{"formula": "AgIn3", "sg": "Pm-3m", "xc": "r2SCAN", "calculated band-gap energy [eV]": 0.00}
{"formula": "IrCuBe2", "sg": "Fm-3m", "xc": "PBEsol", "calculated band-gap energy [eV]": 0.00}
{"formula": "KNaPdTe2", "sg": "Cmc21", "xc": "DD-r²SCANH with spin-orbit coupling", "calculated band-gap energy [eV]": 1.44}
{"formula": "Li2Hg2Te3", "sg": "Imm2", "xc": "HSE06", "calculated band-gap energy [eV]": 1.22}
{"formula": "WOSBr6", "sg": "C2", "xc": "HSE06", "calculated band-gap energy [eV]": 1.18}
{"formula": "Y5Se7", "sg": "C2/m", "xc": "r2SCAN", "calculated band-gap energy [eV]": 0.00}
{"formula": "RbScF4", "sg": "P4/mmm", "xc": "HSE06", "calculated band-gap energy [eV]": 8.31}
{"formula": "PaRu", "sg": "Cmcm", "xc": "r2SCAN", "calculated band-gap energy [eV]": 0.00}
{"formula": "Rb4WO5", "sg": "Cm", "xc": "r2SCAN", "calculated band-gap energy [eV]": 2.18}
{"formula": "LiYCl4", "sg": "I41/a", "xc": "r²SCAN+D4", "calculated band-gap energy [eV]": 5.01}
{"formula": "ZrNiP", "sg": "Pnma", "xc": "r2SCAN", "calculated band-gap energy [eV]": 0.00}
{"formula": "NaAlS2", "sg": "C2/c", "xc": "HSE06", "calculated band-gap energy [eV]": 4.37}
{"formula": "Na2GeO3", "sg": "Cmc21", "xc": "HSE06", "calculated band-gap energy [eV]": 4.91}
{"formula": "CaAgAsO4", "sg": "Cmcm", "xc": "r2SCAN", "calculated band-gap energy [eV]": 1.91}
{"formula": "Rb3Ga5Al4", "sg": "I-4m2", "xc": "HSE06", "calculated band-gap energy [eV]": 0.33}
{"formula": "β-K2SO4-type Cs2SeO4", "xc": "DD-r²SCANH with spin-orbit coupling", "calculated band-gap energy [eV]": 8.54}
{"formula": "CsCo2Sb2", "sg": "I4/mmm", "xc": "r2SCAN", "calculated band-gap energy [eV]": 0.00}
{"formula": "Sr4IrPt3", "sg": "P-3m1", "xc": "r²SCAN+rVV10", "calculated band-gap energy [eV]": 0.00}
{"formula": "Rb3Pd2CuTe2", "sg": "Cm", "case": "no spin", "xc": "r2SCAN", "calculated band-gap energy [eV]": 0.76}
{"formula": "CaAl2Si2", "sg": "P-3m1", "xc": "HSE06", "calculated band-gap energy [eV]": 0.00, "experimental value": "band gap = 0 eV (CaAl2Si2 type, a metal, no gap)"}
{"formula": "NeCs2PdI6", "sg": "Fm-3m", "xc": "r²SCAN+rVV10", "calculated band-gap energy [eV]": 0.41}
{"formula": "Ba2Bi2O5", "sg": "P21/c", "xc": "r2SCAN", "calculated band-gap energy [eV]": 2.33}
{"formula": "Ca4RuRh2H12", "sg": "I4/mmm", "xc": "r2SCAN", "calculated band-gap energy [eV]": 0.00}
{"formula": "In2ZrBr6", "sg": "P4/mnc", "xc": "HSE06", "calculated band-gap energy [eV]": 2.91}